Within r²SCAN, a phosphorus-on-oxygen substitution (P_O) in t-hafnium(IV) oxide (remark: this charge state isn't settled) is found to have a Bader charge of the P atom (defect charge +7) of 3.81 e and a Bader charge of the P atom (defect charge -1) of -1.45 e.
Ca-doped polar orthorhombic Hf₀.₅Zr₀.₅O₂ (Pca2₁) with Ca on 3.12% of cation sites and charge-compensating vacancies on 1.56% of O sites (single-domain (001) epitaxial film at +2% in-plane biaxial strain, single Zr₁₆Hf₁₅CaO₆₃ SQS, 1 ∥ long axis, 3 ∥ polarization defined relative to the fluorite phase) was studied in PBEsol (remark: not checked against measurements), where its piezoelectric constant d33,f of a clamped film (along its normal) equals -5.71 pm/V.
Within r2SCAN+rVV10, one Co atom on free-standing monolayer 1T-HfSe2 with one Se vacancy in the upper face (where it lands from above) is found to have a Bader charge of Co of -0.14 e, a shortest Co-Se distance of 2.54 Å and a shortest Co-Hf distance of 2.68 Å.
Al(CH₃CH(CH₂)CH₃)2F(ad) → Al(CH₃CH(CH₂)CH₃)F(ad) + CH₃CH(CH₂)CH₃(ad) on RhAl(110) (Al/Rh-terminated) was studied in harmonic transition-state theory on RPBE//rev-vdW-DF2, where its log10 of the forward rate constant in s⁻¹ (200 °C) equals 10.2, its log10 of the forward rate constant in s⁻¹ (300 °C) equals 10.7, its log10 of the forward rate constant in s⁻¹ (400 °C) equals 11.0, its log10 of the backward rate constant in s⁻¹ (300 °C, per site at unit coverages) equals 7.0 and its log10 of the reaction probability per collision from the gas (300 °C) equals -5.8.
Within PBE0-D3(BJ)//ωB97X-D3(BJ), the O⁻ + C channel in DEA to gaseous CO (remark: not checked against measurements) is found to have a thermochemical threshold energy at 0 K of 9.56 eV.
A fluorine-on-oxygen substitution (F_O) in ordered Hf₀.₅Zr₀.₅O₂ in P2₁, #4 (ordered alloy, lattice site 2a, coordination shell Zr ×2, Hf ×1, O ×1 at avg. 2.21 Å) was studied in HSE06 (remark: a charge may not be stable; the carriers may be the host's own; the host's gap may be too narrow; this method missed its lab check), where its transition level above valence band (0/-1) equals 5.40 eV and its transition level below conduction band (0/-1) equals 0.35 eV.
The reaction [C2H3O2]* + AlMe3 → Me* + [C2H3O2]AlMe2* (AlMe3 = trimethylaluminium) at a full inhibitor layer of acetic acid (bound by AcOH → C2H3O2* + ½ H2; 7.6 per nm²) on bare Ru(0001) slab (A = 1.57 nm², P = 10 Pa) was studied in transition-state theory on optB88-vdW//r2SCAN+rVV10 (remark: not checked against measurements; a chelated product may be lower; the product can fall back, so it assumes a further step that takes 1 s; with estimated vibrations), where its log10 of the net rate per site in s⁻¹, ignoring competing reactions (150 °C) equals -12.6, its log10 of the net rate per site in s⁻¹, ignoring competing reactions (250 °C) equals -10.4 and its log10 of the net rate per site in s⁻¹, ignoring competing reactions (350 °C) equals -8.9.
An In atom (bonded to 6 O at 2.12 to 2.29 Å) in amorphous In-Ga-Zn oxide (In:Ga:Zn = 5:1:6) (defect-free, quenched sample 4) was studied in LAK on r2SCAN geometries (remark: such values missed their lab check, which had only other elements; a learned potential made the glass; the sign means little, as η is near 1), where its quadrupole coupling C_Q of ¹¹⁵In equals 101 MHz.
Within BEEF-vdW on rev-vdW-DF2 geometries, an ordered monolayer of the thiol C6HF5S (R-SH → RS* + ½ H2, R = pentafluorophenyl) on unmodified copper (111) (molecular coverage 3.04 nm⁻², 1 per periodic cell) (remark: not checked against measurements; without the metal adatoms that real thiolates bind) is found to have a reaction energy per molecule (from the uncoated surface and the gas, negative if favourable) of -1.04 eV.
A surface Ti atom (bonded to 5 N, and to Cl of the adsorbate; level with the adsorbate-free surface's top heavy atom) beside the adsorbed product of the step SiMe3Cl → SiMe3* + Cl* on bare TiN(100) (coverage 0.86 per nm²) was studied in PBEsol ΔSCF on r2SCAN+rVV10 geometries (remark: its lab check passed, but had no case like this; the product may have lower forms), where its core-level Ti 2p3/2 binding-energy shift (relative to the substrate's own line) equals 0.35 eV.
Within B2GP-PLYP-D3(BJ)//ωB97X-D3(BJ), the gas-phase ion-pair formation e⁻ + BMe2F → BMe2⁺ + F⁻ + e⁻ (remark: not checked against measurements) is found to have a thermochemical threshold energy at 0 K of 9.89 eV.
the gas-phase dissociative ionization e⁻ + RuMeF → RuF + CH3⁺ + 2 e⁻ was studied in B2GP-PLYP-D3(BJ)//ωB97X-D3(BJ) (remark: not checked against measurements), where its thermochemical threshold energy at 0 K equals 12.25 eV.
Within LAK on r2SCAN geometries, an O atom (bonded to 2 Ga and 1 Zn; 1.95 Å from the defect) at interstitial H (charge -1; as a hydroxyl; nearest metals Zn at 2.5 Å, Zn at 2.7 Å, Zn at 2.8 Å, Ga at 2.9 Å and Ga at 3.0 Å) in amorphous gallium zinc oxide with an atomic Ga:Zn ratio of 1:2 (remark: such values missed their lab check; a learned potential made the glass; it may ionize in a larger cell; metals trap two of the electrons, and in HSE06 such forms are almost never as stable as charge +1) is found to have a quadrupole coupling C_Q of ¹⁷O of 3.36 MHz.
Within r²SCAN, the Σ49 (853)[-111] symmetric tilt grain boundary in bcc Ta is found to have a shortest Ta-Ta distance of 2.61 Å.
Within ωB97M-V//ωB97X-D3(BJ), gaseous Sb2 (name: diantimony) (remark: not checked against measurements) is found to have a vertical ionization energy of 8.37 eV, an adiabatic ionization energy of 8.23 eV, a vertical electron affinity of 1.27 eV and an adiabatic electron affinity of 1.41 eV.
Within r2SCAN on r2SCAN+rVV10 geometries, a Mo atom (in F5Mo; bonded to 5 F, and to Ir of the surface) of the adsorbed product of the step MoF6 → MoF5* + F* on Ir(111) (clean surface) (surface concentration Γ = 0.98 nm⁻²) (remark: the product may have lower forms) is found to have a Bader charge of Mo (ground state) of 2.45 e, a Bader charge of Mo (with the core hole, counting its charge) of 2.01 e and an adsorbate's gain of Bader electrons with the core hole (which overstates the charge transfer) of 1.24.
gaseous TeF6 (name: tellurium hexafluoride) was studied in B2GP-PLYP-D3(BJ)//ωB97X-D3(BJ) (remark: not checked against measurements), where its vertical ionization energy equals 15.52 eV, its adiabatic ionization energy equals 14.59 eV, its vertical electron affinity equals 1.57 eV and its anion vertical detachment energy equals 4.11 eV.
A carbon-on-gallium substitution (C_Ga) in wurtzite gallium mononitride was studied in DD-RSH-CAM, where its distance from the C atom to its nearest neighbour, N (charge +1) equals 1.56 Å and its displacement of the C atom from the lattice site (charge +1) equals 0.02 Å.
Within PBE0-D3(BJ)//ωB97X-D3(BJ), the gas-phase dissociative electron attachment e⁻ + GeH2(vinyl) → GeH(vinyl) + H⁻ (remark: not checked against measurements) is found to have a thermochemical threshold energy at 0 K of 1.75 eV.
A Zn atom (bonded to 4 O; 3.54 Å from the defect) at interstitial H (charge -1; as H on metal; nearest metals Ga at 1.6 Å, Ga at 2.0 Å, In at 2.6 Å, Zn at 3.5 Å and Zn at 3.5 Å) in amorphous InGaZnO4 (cooled at 270 K/ps) was studied in LAK on r2SCAN geometries (remark: such values missed their lab check; a learned potential made the glass; usually not the lowest form at this charge), where its quadrupole coupling C_Q of ⁶⁷Zn equals 16.7 MHz.
Within rev-vdW-DF2, the reaction Ir(CH2CHCH2)(CO)3* → Ir(CH2CHCH)(CO)3* + H* on Al/Ir-terminated IrAl(110) is found to have a C-H distance in the transition state (breaking bond) of 1.52 Å, a magnitude of the transition state's imaginary frequency (rigid slab) of 860 cm-1, a net Bader charge on the adsorbate in the transition state of -1.30 e and a zero-point correction to the forward barrier of -0.19 eV.
oxygen-deficient ferroelectric o-phase Hf₀.₅Zr₀.₅O₂ (Pca2_1), uncompensated, O-site vacancy fraction 3.12% ((111) growth plane, -2% biaxial strain, disorder represented by a single quasi-random Hf₁₆Zr₁₆O₆₂ supercell) was studied in PBEsol (remark: not checked against measurements), where its theoretical band gap (counting any defect levels) equals 1.4 eV.
Within PBEsol ΔSCF on r2SCAN+rVV10 geometries, a Cl atom (in Cl3Hf; bonded to Hf; accepting an H bond from O) of the adsorbed product of the step O-H* + HfCl4 → O-HfCl3* + HCl on hydroxylated β-Ga2O3(010), with 5.8 terminal OH and 5.8 bridging OH per nm² (coverage 0.73 per nm²) (remark: not checked against measurements; the product may have lower forms) is found to have a core-level Cl 2p3/2 binding-energy shift (relative to Cl bonded to Hf in gaseous HfCl4) of -2.01 eV.
Within PBEsol ΔSCF on r2SCAN+rVV10 geometries, a Cl atom (in Cl2Nb; bonded to Nb; one of 2 alike) of reacted NbCl5 (split into Cl2Nb (on Si) and 3 × Cl (on Si)) on bare Si(100), with buckled dimers (p(2×2)) (coverage 0.85 per nm²) (remark: not checked against measurements; other products may be lower; less sure, as electrons probably drifted into a level that the hole pulls down) is found to have a core-level Cl 2p3/2 binding-energy shift (relative to Cl bonded to Nb in gaseous NbCl5, the mean over its unlike such atoms) of -2.05 eV.
Within harmonic transition-state theory on RPBE//rev-vdW-DF2, the surface step CH₂CH₂I* + O* → CH₂ICH* + OH* on the (110) face of molybdenum (remark: only an estimate, as no saddle converged; a reactant or product has no intact minimum) is found to have a log10 of the forward rate constant in s⁻¹ (200 °C, per site at unit coverages) of 5.7, a log10 of the forward rate constant in s⁻¹ (300 °C, per site at unit coverages) of 6.8 and a log10 of the forward rate constant in s⁻¹ (400 °C, per site at unit coverages) of 7.6.
Within DD-r2SCAN, Zn-site K in zincite (zinc(II) oxide) (lowest formation energy configuration for each q) (remark: not checked against measurements) is found to have a lowest principal value of the elastic dipole (positive if it expands the crystal) (charge 0) of 12.7 eV, a middle principal value of the elastic dipole (positive if it expands the crystal) (charge 0) of 13.8 eV and a highest principal value of the elastic dipole (positive if it expands the crystal) (charge 0) of 15.6 eV.
Within PBEsol on r2SCAN geometries, the O knock-on in magnesium monoxide (MgO) in Fm3̄m, #225 (primary knock-on atom with 6 bonds to Mg, given 42.8 eV of kinetic energy along [0.2 -0.44 1], 26° from head-on with a bonded neighbor, aimed 0.8 Å wide of the Mg atom 4.6 Å ahead, one 184-atom simulation at 0 K) (remark: not checked against measurements) is found to have an energy stored in the relaxed damage of 9.31 eV.
Oxygen in an interstitial position (Oᵢ) in cristobalite-like germanium(IV) selenide in I4̄2d, #122 was studied in r2SCAN+rVV10, where its Bader charge of the O atom (defect charge +2) equals -1.23 e and its Bader charge of the O atom (defect charge -2) equals -1.25 e.
gaseous MoO2F2 (name: difluorodioxomolybdenum) was studied in r2SCAN-D4//ωB97X-D3(BJ) (remark: not checked against measurements), where its vertical ionization energy equals 12.19 eV, its adiabatic ionization energy equals 11.86 eV, its vertical electron affinity equals 0.76 eV, its adiabatic electron affinity equals 1.85 eV and its anion vertical detachment energy equals 2.50 eV.
The removal of one surface atom as Ni(g) on bare Ni(100) (0.96 nm² cell) was studied in rev-vdW-DF2//r2SCAN+rVV10 (remark: not checked against measurements; an upper bound), where its removal energy (at the easiest site found, with any ligands taken from the surface) equals 5.43 eV.
an isolated pair of neutral Ne and Pd atoms (lowest electronic state found, spin-unrestricted) was studied in scalar-relativistic r2SCAN, where its net number of unpaired spins (1.2 Å apart) equals 0.00, its net number of unpaired spins (1.3 Å apart) equals 0.00, its net number of unpaired spins (1.4 Å apart) equals 0.00, its net number of unpaired spins (1.5 Å apart) equals 0.00, its net number of unpaired spins (1.6 Å apart) equals 0.00 and its net number of unpaired spins (1.8 Å apart) equals 0.00.
the gas-phase dissociative ionization e⁻ + GaMe2(OH) → GaMe2 + OH⁺ + 2 e⁻ was studied in ωB97M-V//ωB97X-D3(BJ) (remark: not checked against measurements), where its thermochemical threshold energy at 0 K equals 17.62 eV.